tetragonal titanium aluminide [P4/mmm], unsupported (111) film with a thickness of 1.85 nm, made, 8-atomic-layer film at 300 K, current flow parallel to [11̄0], indexed in the four-atom cell setting by RPBE on rescaled r2SCAN geometries (remark: not checked against measurements; a lower magnetic state may have been missed; functionals differ widely on its moments) → ballistic conductance per width (Fermi level shifted by -0.2 eV) 14.3 G₀/nm, ballistic conductance per width (Fermi level shifted by -0.1 eV) 14.1 G₀/nm, ballistic conductance per width (Fermi level shifted by +0.1 eV) 11.5 G₀/nm, ballistic conductance per width (Fermi level shifted by +0.2 eV) 11.9 G₀/nm
Os2Al3 [I4/mmm], free-standing 0.22 nm thick (110) film, 1 atomic layer, 300 K, current along [1-1-1] by DFT (r2SCAN) (remark: not checked against measurements; magnetic here, unlike the bulk, perhaps spuriously) → ballistic conductance per width (Fermi level shifted by -0.2 eV) 2.04 G₀/nm, ballistic conductance per width (Fermi level shifted by -0.1 eV) 2.08 G₀/nm, ballistic conductance per width (Fermi level shifted by +0.1 eV) 2.05 G₀/nm, ballistic conductance per width (Fermi level shifted by +0.2 eV) 1.89 G₀/nm
cubic cobalt [Fm3̄m], unsupported (110) film with a thickness of 1.84 nm, made, 15-monolayer film, J ∥ [001], 300 K by DFT-PBEsol (remark: not checked against measurements; a lower magnetic state may have been missed) → ballistic conductance per width (Fermi level shifted by -0.2 eV) 30.2 G₀/nm, ballistic conductance per width (Fermi level shifted by -0.1 eV) 32.0 G₀/nm, ballistic conductance per width (Fermi level shifted by +0.1 eV) 33.2 G₀/nm, ballistic conductance per width (Fermi level shifted by +0.2 eV) 33.3 G₀/nm
tetragonal Ru₂Al₃ [I4/mmm], unsupported (101) film with a thickness of 0.66 nm, made, 11 atomic planes, both surfaces truncated at the Al plane 0.58 Å above the next Al plane, current in the [010] direction at 300 K by PBEsol on rescaled r2SCAN geometries (remark: not checked against measurements) → ballistic conductance per width 4.61 G₀/nm, ballistic conductance per cross-sectional area 0.540 ×10¹⁵ S/m², ratio to the bulk's ballistic conductance per area 1.10, ratio to the bulk's conductivity (at the same constant relaxation time) 0.725
cubic gold [Fm3̄m], unsupported (111) film with a thickness of 1.19 nm, made, 5-atomic-layer slab, ordered H adsorption on the top side at a coverage of 6.8 × 10¹⁴ atoms/cm², conduction along [101̄] at 300 K by PBEsol on rescaled r2SCAN geometries (remark: not checked against measurements) → ballistic conductance per width 10.1 G₀/nm, ballistic conductance per cross-sectional area 0.666 ×10¹⁵ S/m², ratio to the bulk's ballistic conductance per area 0.725, ratio to the bulk's conductivity (at the same constant relaxation time) 0.559, ratio to the clean film's ballistic conductance (along the same crystal direction) 0.709
orthorhombic zirconium disilicide [Cmcm], unsupported (010) film with a thickness of 1.73 nm, made, atomic layers: 11, termination: Si on Zr (both faces), unrelaxed first interlayer spacing: 2.14 Å, temperature: 300 K, current direction: [001] by RPBE on rescaled r2SCAN geometries (remark: not checked against measurements) → ballistic conductance per width 12.4 G₀/nm, ballistic conductance per cross-sectional area 0.549 ×10¹⁵ S/m², ratio to the bulk's ballistic conductance per area 1.44, ratio to the bulk's conductivity (at the same constant relaxation time) 1.21
trigonal ditantalum nitride [P3̄m1], unsupported (0001) film with a thickness of 2.94 nm, made, atomic layers: 18, termination: Ta on N (both faces), unrelaxed first interlayer spacing: 1.26 Å, temperature: 300 K, current direction: [112̄0] by PBEsol on rescaled r2SCAN geometries (remark: not checked against measurements) → ballistic conductance per width 21.5 G₀/nm, ballistic conductance per cross-sectional area 0.569 ×10¹⁵ S/m², ratio to the bulk's ballistic conductance per area 0.822, ratio to the bulk's conductivity (at the same constant relaxation time) 0.615
hexagonal niobium disilicide [P6₂22], unsupported (101̄0) film with a thickness of 1.62 nm, made, 23 atomic planes, both surfaces truncated at the Si plane 0.66 Å above the next Si plane, current in the [12̄10] direction at 300 K by PBEsol on rescaled r2SCAN geometries (remark: not checked against measurements) → ballistic conductance per width 4.82 G₀/nm, ballistic conductance per cross-sectional area 0.232 ×10¹⁵ S/m², ratio to the bulk's ballistic conductance per area 0.644, ratio to the bulk's conductivity (at the same constant relaxation time) 0.370
TaC [Fm-3m], free-standing 0.22 nm thick (100) film, 1 atomic layer, 300 K, current along [001] by DFT (r2SCAN) (remark: not checked against measurements; magnetic here, unlike the bulk, perhaps spuriously) → ballistic conductance per width (Fermi level shifted by -0.2 eV) 1.32 G₀/nm, ballistic conductance per width (Fermi level shifted by -0.1 eV) 1.31 G₀/nm, ballistic conductance per width (Fermi level shifted by +0.1 eV) 1.00 G₀/nm, ballistic conductance per width (Fermi level shifted by +0.2 eV) 0.925 G₀/nm
cubic molybdenum [Im3̄m], unsupported (110) film with a thickness of 2.9 nm, made, 13-atomic-layer slab, ordered F adsorption on the top side at a coverage of 7.1 × 10¹⁴ atoms/cm², conduction along [11̄1̄] at 300 K by DFT (r2SCAN) (remark: not checked against measurements) → ballistic conductance per width 39.0 G₀/nm, ballistic conductance per cross-sectional area 1.04 ×10¹⁵ S/m², ratio to the bulk's ballistic conductance per area 0.867, ratio to the bulk's conductivity (at the same constant relaxation time) 0.684, ratio to the clean film's ballistic conductance (along the same crystal direction) 0.842
trigonal Pt₂Al₃ [P3̄m1], unsupported (101̄0) film with a thickness of 0.44 nm, made, 4 atomic layers thick, Al-terminated top and bottom, current in the [0001] direction at 300 K by DFT (r2SCAN) (remark: not checked against measurements; very sensitive to the Fermi level) → ballistic conductance per width (Fermi level shifted by -0.2 eV) 0.657 G₀/nm, ballistic conductance per width (Fermi level shifted by -0.1 eV) 0.453 G₀/nm, ballistic conductance per width (Fermi level shifted by +0.1 eV) 0.849 G₀/nm, ballistic conductance per width (Fermi level shifted by +0.2 eV) 0.823 G₀/nm
HfN [Fm-3m], free-standing 0.48 nm thick (110) film, 3 atomic layers, 300 K, current along [001] by DFT (r2SCAN) (remark: not checked against measurements; magnetic here, unlike the bulk, perhaps spuriously) → ballistic conductance per width (Fermi level shifted by -0.2 eV) 2.38 G₀/nm, ballistic conductance per width (Fermi level shifted by -0.1 eV) 2.65 G₀/nm, ballistic conductance per width (Fermi level shifted by +0.1 eV) 3.23 G₀/nm, ballistic conductance per width (Fermi level shifted by +0.2 eV) 3.84 G₀/nm
Ru2Si [Pnma], free-standing 0.2 nm thick (010) film, 1 atomic layer, 300 K, current along [100] by DFT (r2SCAN) (remark: not checked against measurements; magnetic here, unlike the bulk, perhaps spuriously) → ballistic conductance per width 2.71 G₀/nm, ballistic conductance per cross-sectional area 1.05 ×10¹⁵ S/m², ratio to the bulk's ballistic conductance per area 2.09, ratio to the bulk's conductivity (at the same constant relaxation time) 6.34, share of the ballistic conductance in the majority spin channel 38 %
NbP [I41md], free-standing 0.67 nm thick (100) film, 4 atomic layers, with 2.6 N atoms/nm² adsorbed in an ordered layer on the top face, 300 K, current along [001] by PBEsol on rescaled r2SCAN geometries (remark: not checked against measurements; functionals differ widely on its moments) → ballistic conductance per width 2.42 G₀/nm, ballistic conductance per cross-sectional area 0.282 ×10¹⁵ S/m², ratio to the bulk's ballistic conductance per area 10.5, ratio to the bulk's conductivity (at the same constant relaxation time) 5.99, ratio to the clean film's ballistic conductance (along the same crystal direction) 1.03
OsAl [Pm-3m], free-standing 3.15 nm thick (100) film, 21 atomic layers, both faces Al-terminated, 300 K, current along [011] by RPBE on rescaled r2SCAN geometries (remark: not checked against measurements) → ballistic conductance per width 46.7 G₀/nm, ballistic conductance per cross-sectional area 1.14 ×10¹⁵ S/m², ratio to the bulk's ballistic conductance per area 0.854, ratio to the bulk's conductivity (at the same constant relaxation time) 0.814
cubic Mo₃Al [Pm3̄n], unsupported (100) film with a thickness of 1.18 nm, made, transport at 300 K along the in-plane <100> axis of higher resistivity, slab of 9 atomic layers ending in Al/Mo planes on both sides by DFT (r2SCAN) (remark: not checked against measurements) → ballistic conductance per width (Fermi level shifted by -0.2 eV) 9.84 G₀/nm, ballistic conductance per width (Fermi level shifted by -0.1 eV) 9.38 G₀/nm, ballistic conductance per width (Fermi level shifted by +0.1 eV) 8.63 G₀/nm, ballistic conductance per width (Fermi level shifted by +0.2 eV) 9.21 G₀/nm
hexagonal molybdenum phosphide [P6̄m2], unsupported (0001) film with a thickness of 3.02 nm, made, 19-atomic-layer slab, Mo termination on both surfaces, ordered O overlayer adsorbed on the upper one at a coverage of 5.5 atoms/nm², 300 K, current ∥ [112̄0] by PBEsol + non-self-consistent spin-orbit coupling on rescaled r2SCAN geometries (remark: not checked against measurements) → ballistic conductance per width 21.5 G₀/nm, ballistic conductance per cross-sectional area 0.556 ×10¹⁵ S/m², ratio to the bulk's ballistic conductance per area 0.885, ratio to the bulk's conductivity (at the same constant relaxation time) 0.600, ratio to the clean film's ballistic conductance (along the same crystal direction) 0.902
AuAl2 [Fm-3m], free-standing 2.9 nm thick (100) film, 19 atomic layers, both faces Al-terminated, 300 K, current along [011] by RPBE on rescaled r2SCAN geometries (remark: not checked against measurements) → ballistic conductance per width 27.9 G₀/nm, ballistic conductance per cross-sectional area 0.733 ×10¹⁵ S/m², ratio to the bulk's ballistic conductance per area 1.05, ratio to the bulk's conductivity (at the same constant relaxation time) 0.869
cubic niobium metal [Im3̄m], unsupported (110) film with a thickness of 1.17 nm, made, 5-atomic-layer slab, ordered N adsorption on the top side at a coverage of 6.4 × 10¹⁴ atoms/cm², conduction along [11̄1̄] at 300 K by RPBE on rescaled r2SCAN geometries (remark: not checked against measurements; functionals differ widely on its moments) → ballistic conductance per width 15.5 G₀/nm, ballistic conductance per cross-sectional area 1.02 ×10¹⁵ S/m², ratio to the bulk's ballistic conductance per area 0.553, ratio to the bulk's conductivity (at the same constant relaxation time) 0.348, ratio to the clean film's ballistic conductance (along the same crystal direction) 0.755
cubic PtAl [P2₁3], unsupported (100) film with a thickness of 0.73 nm, made, 6 atomic planes, top and bottom Al/Pt-terminated and truncated 0.92 Å above the next Al/Pt plane, ordered O adatoms on the top face at a coverage of 4.2 nm⁻², 300 K, in-plane transport along the less conducting <100> axis by PBEsol + non-self-consistent spin-orbit coupling on rescaled r2SCAN geometries (remark: not checked against measurements) → ballistic conductance per width 2.66 G₀/nm, ballistic conductance per cross-sectional area 0.282 ×10¹⁵ S/m², ratio to the bulk's ballistic conductance per area 1.43, ratio to the bulk's conductivity (at the same constant relaxation time) 0.781, ratio to the clean film's ballistic conductance (along the same crystal direction) 0.648
cubic nickel [Fm3̄m], unsupported (110) film with a thickness of 1.84 nm, made, 15-monolayer film, J ∥ [11̄0], 300 K by DFT-PBEsol (remark: not checked against measurements) → ballistic conductance per width 36.3 G₀/nm, ballistic conductance per cross-sectional area 1.53 ×10¹⁵ S/m², ratio to the bulk's ballistic conductance per area 0.804, ratio to the bulk's conductivity (at the same constant relaxation time) 0.796, share of the ballistic conductance in the majority spin channel 34 %
tetragonal niobium arsenide [I4₁md], unsupported (100) film with a thickness of 0.69 nm, made, 4-atomic-layer slab, ordered F adsorption on the top side at a coverage of 2.4 × 10¹⁴ atoms/cm², conduction along [010] at 300 K by RPBE on rescaled r2SCAN geometries (remark: not checked against measurements; a slightly lower magnetic state may exist) → ballistic conductance per width (Fermi level shifted by -0.2 eV) 3.73 G₀/nm, ballistic conductance per width (Fermi level shifted by -0.1 eV) 2.89 G₀/nm, ballistic conductance per width (Fermi level shifted by +0.1 eV) 3.36 G₀/nm, ballistic conductance per width (Fermi level shifted by +0.2 eV) 2.94 G₀/nm
RhSi [Pnma], free-standing 0.46 nm thick (010) film, 3 atomic layers, 300 K, current along [001] by PBEsol on rescaled r2SCAN geometries (remark: not checked against measurements; functionals differ widely on its moments) → ballistic conductance per width (Fermi level shifted by -0.2 eV) 3.81 G₀/nm, ballistic conductance per width (Fermi level shifted by -0.1 eV) 3.69 G₀/nm, ballistic conductance per width (Fermi level shifted by +0.1 eV) 3.78 G₀/nm, ballistic conductance per width (Fermi level shifted by +0.2 eV) 3.47 G₀/nm
tetragonal molybdenum disilicide [I4/mmm], unsupported (101) film with a thickness of 0.59 nm, made, 6 atomic planes, both sides ending in Si 0.99 Å above the adjacent Mo plane as cut, ordered N overlayer adsorbed on the upper side at 7.4 atoms nm⁻², current in the [010] direction at 300 K by DFT (r2SCAN) (remark: not checked against measurements; partly reconstructed from the ideal cut; magnetic here, unlike the bulk, perhaps spuriously; functionals differ widely on its moments) → ballistic conductance per width 4.22 G₀/nm, ballistic conductance per cross-sectional area 0.551 ×10¹⁵ S/m², ratio to the bulk's ballistic conductance per area 5.09, ratio to the bulk's conductivity (at the same constant relaxation time) 3.31, share of the ballistic conductance in the majority spin channel 45 %, ratio to the clean film's ballistic conductance (along the same crystal direction) 0.847